DFT results

When a nickel substitutional on zinc in ZnPtSr (#187) (1 in 8) is calculated with GAM, the density of states within about 0.4 eV of the Fermi level is 0.491 states/eV per atom. We ran r2SCAN+rVV10 on Ir5Co7 (Pmm2) and found that its density of states within about 0.4 eV of the Fermi level is 0.883 states/eV per atom, its spin polarisation near the Fermi level is -35.53 % and its largest spin moment on one atom is 2.067 μB. When a neutral vacancy on the molybdenum sublattice (next to 12 Al) in Al9CuMo2 (#149) (36-atom cell) is calculated with PBEsol, the density of states within about 0.4 eV of the Fermi level is 0.468 states/eV per atom. When neutral antisite ruthenium on the magnesium sublattice (site 2 of 3) in RuMg3 (#139) (32-atom cell) is calculated with r²SCAN, the density of states within about 0.4 eV of the Fermi level is 0.612 states/eV per atom.